{"compound": "Mo diffusion in bulk Ru", "method": "r²SCAN", "remark": "this method missed its lab check", "Em of the Mo–vacancy complex on Ru sites [eV]": 2.45}